compound	symmetry	system	method	result
Al5 Mn4 Ni1	P4/mmm, no. 123	+2% equibiaxial strain in (100), other strain components zero	r²SCAN	mean NN distance 2.625 angstrom; d_min(Al–first shell) 2.497 angstrom; longest Al bond length in the first coordination shell 2.791 angstrom
CrIr3	Pm-3m	+2.25% shear strain between [110] and [001]	GGA-PBEsol	mean NN distance 2.648 angstrom; d_min(Cr–first shell) 2.648 angstrom; longest Cr bond length in the first coordination shell 2.691 angstrom
In2Ga2PAsSb2	Amm2	on the lattice of Al2In2PAsSb2	r²SCAN	mean NN distance 2.552 angstrom; Ga-site bond length averaged over the 4 nearest neighbours 2.567 angstrom
Co3 Ge2 Si1 Ti3	P-62m, no. 189	-3% [11-20] uniaxial strain, lateral dimensions fixed	GGA-PBEsol	mean NN distance 2.393 angstrom; d_min(Co–first shell) 2.307 angstrom; longest Co bond length in the first coordination shell 2.901 angstrom
tellurium trioxide (TeO3)	R-3c, no. 167	+2.25% [1-100]/[11-20] shear strain	HSE	mean NN distance 1.902 angstrom; d_min(O–first shell) 1.896 angstrom; longest O bond length in the first coordination shell 1.914 angstrom
Si2 Ti2 V1	P4/mbm, no. 127	fixed Hf2VSi2 cell	r²SCAN	mean NN distance 2.543 angstrom; Ti-site bond length averaged over the 6 nearest neighbours 2.714 angstrom
CaAuBi	P63mc	+3% biaxial strain in the (0001) plane, other dimensions held	r²SCAN	mean NN distance 3.039 angstrom; d_min(Au–first shell) 2.992 angstrom; longest Au bond length in the first coordination shell 3.132 angstrom
C1 Ge1 Si1	I-4m2, no. 119	+3% equibiaxial strain in (001), other strain components zero	r²SCAN	mean NN distance 2.078 angstrom; d_min(C–first shell) 2.021 angstrom; longest C bond length in the first coordination shell 2.072 angstrom
Co5 Cu1 Pt1	I4mm, no. 107	fixed Co5NiCu cell	GGA-PBEsol	mean NN distance 2.411 angstrom; Pt-site bond length averaged over the 12 nearest neighbours 2.542 angstrom
TaWMo2Co12	P-6m2	+2% biaxial strain in the (0001) plane, other dimensions held	r²SCAN	mean NN distance 2.511 angstrom; d_min(W–first shell) 2.541 angstrom; longest W bond length in the first coordination shell 2.588 angstrom
I6 Mg1 Na1 Y1	P312, no. 149	fixed NaMgBiI6 cell	GGA-PBEsol	mean NN distance 2.967 angstrom; Y-site bond length averaged over the 6 nearest neighbours 3.006 angstrom
NbRu3	I4/mmm	-3.6% uniaxial strain along [001], other dimensions held	r²SCAN	mean NN distance 2.700 angstrom; d_min(Nb–first shell) 2.700 angstrom; longest Nb bond length in the first coordination shell 2.730 angstrom
Mo1 Nb1 W5	Fmm2, no. 42	+2.25% equibiaxial strain in (001), other strain components zero	r²SCAN	mean NN distance 2.759 angstrom; d_min(W–first shell) 2.744 angstrom; longest W bond length in the first coordination shell 3.280 angstrom
Cu1 Ir2 Li1 O6	R3, no. 146	fixed LiIr2AgO6 cell	GGA-PBEsol	mean NN distance 1.950 angstrom; Cu-site bond length averaged over the 3 nearest neighbours 1.932 angstrom
C1 N1 V1 W1	P3m1, no. 156	fixed NbWCN cell	r²SCAN	mean NN distance 2.152 angstrom; V-site bond length averaged over the 6 nearest neighbours 2.187 angstrom
Mo1 Re1 Se4	-	two-dimensional structure, +1% uniaxial strain along the shortest lattice vector, other dimensions fixed	r²SCAN	mean NN distance 2.510 angstrom; thickness d from the bottommost to the topmost atom 3.476 angstrom; d_min(Se–first shell) 2.488 angstrom; longest Se bond length in the first coordination shell 2.594 angstrom